Simulation summary

FrK2CrO4 in I-42m, (100) surface, 9.6 Å film by PBEsol (remark: doubtful: the cell isn't fully relaxed) => E$_{vac}$ − E$_{F}$ 2.41 eV
tetragonal Cs$_{2}$Sr$_{2}$AsBi in P4mm, no. 99, Sn-for-Bi substitution, 1 in 4 by r2SCAN => cell parameter a 5.602 angstrom, unit cell dimension c 8.795 angstrom, average distance from the dopant site to its 5 nearest neighbors 3.471 angstrom, atomic volume change ΔΩ/Ω$_{0}$ 0.148 %
SnZrHfS$_{6}$, Bi-for-Sn substitution in a sheet, 1 in 4 by r²SCAN+rVV10 => E$_{vac}$ − E$_{F}$ 6.85 eV
orthorhombic K$_{2}$As$_{3}$ in Fmmm, no. 69, Rb-for-K substitution (8-fold site), 1 in 12 by DD-RSH-CAM => calculated largest gap near E$_{F}$ 1.259 eV, calculated occupied-unoccupied gap 1.259 eV